{"formula": "Cs2RbInI4", "sg": "#10", "case": "Te(I) center (next to 3 Cs, 1 In and 2 Rb), 1 out of 16", "xc": "r2SCAN", "net spin magnetization integrated over the cell [Bohr magnetons]": 1, "largest atomic spin magnetic moment [Bohr magnetons]": 0.255}
{"formula": "V7Ge", "sg": "I4/mmm", "case": "(100) surface, 8.4 Å film", "xc": "HSE06", "WF [eV]": 4.57}
{"formula": "MnNi4Ge (100)", "sg": "#12", "case": "7.5-Å-thick slab", "xc": "HSE06", "remark": "doubtful: it includes the strain energy of another functional's geometry", "surface formation energy [J m⁻²]": 1.64}
{"formula": "KBH4 (001)", "sg": "#137", "case": "16.3-Å-thick slab", "xc": "HSE06", "ionisation energy [eV]": 7.56}
{"formula": "Li5NBr2 (010)", "sg": "#71", "case": "6.0-Å-thick slab", "xc": "HSE06", "ionisation energy [eV]": 4.83}
{"formula": "HfVS2Se2", "case": "2D form", "xc": "HSE12", "remark": "doubtful: this k-mesh is coarse for a metal", "WF [eV]": 6.16}
{"formula": "In4AlN5", "sg": "I-4m2", "xc": "r2SCAN", "formation energy [eV/atom]": -0.35}
{"formula": "YTiPd6", "sg": "#25", "xc": "PBEsol", "formation energy [eV/atom]": -0.68}
{"formula": "Pb5CdS6 (010)", "sg": "#12", "case": "6.2-Å-thick slab", "xc": "HISS", "calculated electronic band gap [eV]": 0.31}
{"formula": "Y5Ag", "sg": "P4/mmm", "xc": "r2SCAN+SOC", "density of states within about 0.4 eV of the Fermi energy [states/eV per atom]": 1.455}
{"formula": "MgCdZn2SeS3", "sg": "#8", "xc": "MACE-MPA-0 (machine-learned potential)", "B0 [GPa]": 56}
{"formula": "In3Ga2As5", "sg": "C2", "xc": "PBEsol", "volume per atom [Å^3/atom]": 25.8}
{"formula": "Pd6Ag2B", "sg": "#225", "xc": "r2SCAN", "remark": "doubtful", "density of states within about 0.4 eV of the Fermi energy [states/eV per atom]": 0.439}
{"formula": "In3GaAs4 (11-20)", "sg": "#156", "case": "4.2-Å-thick slab", "xc": "r2SCAN", "surface formation energy [J m⁻²]": 0.43}
{"formula": "Ta3W2Mo", "sg": "Cmmm", "case": "neutral W vacancy (site 3 of 3), 36-atom cell", "xc": "r2SCAN+SOC", "density of states within about 0.4 eV of the Fermi energy [states/eV per atom]": 0.774}
{"formula": "RbKCaH4", "sg": "#107", "xc": "PBEsol", "G_VRH [GPa]": 13.90, "modulus of elasticity (Hill average) [GPa]": 33.83, "elastic tensor component C11 [GPa]": 44.76, "elastic tensor component C12 [GPa]": 7.10, "elastic tensor component C13 [GPa]": 9.14}
{"formula": "V5GaAl2", "sg": "#139", "xc": "WC", "density of states within about 0.2 eV of the Fermi energy [states/eV per atom]": 0.869}
{"formula": "LaPt3Sb", "sg": "I4mm", "xc": "r2SCAN", "volume per atom [Å^3/atom]": 21.0}
{"formula": "beta-W", "case": "Ir(W) center (12-fold site), 1 out of 32", "xc": "HSE06", "density of states within about 0.4 eV of the Fermi energy [states/eV per atom]": 0.374}
{"formula": "YPd3AuB", "sg": "#191", "case": "Hf(Y) center (18-fold site), 1 out of 6", "xc": "PBEsol", "density of states within about 0.4 eV of the Fermi energy [states/eV per atom]": 0.409}
{"formula": "Y4ScSe4", "sg": "#87", "xc": "vdW-DF3-opt1", "density of states within about 0.4 eV of the Fermi energy [states/eV per atom]": 0.664}
{"formula": "Ni4ZnO5", "case": "slab model of the (001) surface, t_film ≈ 7 Å, surface ∥ parent {110}_cubic, outermost Ni → Mn", "xc": "HSE06", "largest atomic spin magnetic moment [Bohr magnetons]": 4.244}
{"formula": "Nb6MoSn", "sg": "#200", "case": "neutral Nb(Mo) center, periodic cell with 32 atoms", "xc": "r2SCAN+D3(BJ)", "density of states within about 0.4 eV of the Fermi energy [states/eV per atom]": 0.704}
{"formula": "CsLiCu2Br4", "sg": "#23", "xc": "EV93", "average electron effective mass [mₑ]": 0.58}